First-principles data

Formula & Space group & Case & Theory & Remark & Result & experiment \\
\hline
zinc-blende ZnSe & F-43m & -1% uniaxial strain parallel to [001] & PBEsol & - & lattice thermal conductivity at 300 K, averaged over x, y and z 19.62 W/m·K; lattice thermal conductivity κ⊥ (normal to c) at 300 K 19.63 W/m·K; κL,c(300 K) 19.61 W/m·K; direction-averaged lattice contribution to the thermal conductivity at 300 K with every element isotopically pure 20.64 W/m·K & unstrained ZnSe (F-43m): thermal conductivity = 18 W/(m K) (polycrystal, CVD); unstrained ZnSe (cubic, F-43m): thermal conductivity = 18 W/(m K) (single crystal) \\
zinc-blende indium monophosphide & - & ε_biax = -1% in the (001) plane & PBE0@PBE & - & computed band gap Eg 2.0 eV & unstrained InP (cubic (-43m), F-43m): band gap = 1.35 eV \\
rock-salt NbC & Fm-3m & +1.6% biaxial strain in the (001) plane & PBE+SOC & - & average DOS within approximately ±0.2 eV of the Fermi level 0.372 states/eV per atom; mean magnitude of the group velocity on the Fermi surface 7.923 10⁵ m/s & - \\
orthorhombic iron disulphide & - & - & GLLB-SC & doubtful & CBM effective mass 1.45 m_0 & - \\